Compound  Case  Functional  Change in the cation's energy on relaxing from the neutral's geometry [eV]
gaseous Ge(SH)4  name: tetrakis(sulfanyl)germane  ωB97M-V//ωB97X-D3(BJ)  -0.61